DFT results

Crystal, Symmetry, System, experiment, Method, Remark, Result
Al2Rh2Y, "I4/mmm, #139", -, -, GGA-PBEsol, -, c33 179.3 GPa; c44 31.84 GPa; Poisson's ratio (Voigt–Reuss–Hill average) 0.402; longitudinal sound velocity vl (polycrystalline) 5.021 km s⁻¹; shear sound speed (polycrystalline) 2.031 km s⁻¹; Debye characteristic temperature from elastic data 264.3 K
In2Pd3Sc, "P4/mmm, #123", -, -, BEEF-vdW, -, incompressibility 100 GPa
Ba2PbWO6, C2/m, -, -, HSE06, -, heat of formation -2.37 eV per atom
FePbSn, "Ima2, #46", magnetic ordering: ferromagnetic, -, LDA, -, magnetization M 0.78 Bohr magnetons per atom
yttrium chromite, "Pnma, #62", uniaxial [100] strain of +0.8%, -, GGA-PBEsol, not the ground state, V/N 10.8 Å3/atom
GaN5Sc2Y2, "R-3m, #166", -, -, r²SCAN, -, a 3.276 Å; c-axis length 39.57 Å; calculated density 5.519 g cm⁻³; mean nearest-neighbor separation 2.292 Å
F3HgNa, "R3c, #161", -, -, HSE06, -, V/N 15.2 Å3/atom
CdGa2HfO6, "P-6m2, #187", -, -, GGA-PBEsol, -, density of states N(E) averaged over approximately EF ± 0.2 eV 0.103 states/eV per atom
CrIr6Ti, "P4/mmm, #123", -, -, HSE06, -, computed band-gap energy 0.00 eV
indium(III) arsenide, "Fm-3m, #225", at the lattice parameters of InSb, unstrained InAs (F-43m): band gap = 0.35 eV (298 K), HSE06, -, computed band-gap energy 0.00 eV
Ti2Fe7, Fmmm, -, -, LDA, doubtful: it includes the strain energy of another functional's geometry, heat of formation -0.20 eV per atom
AuBa2N, "R3m, #160", -, -, GGA-PBEsol, doubtful, static dielectric constant κ 27.0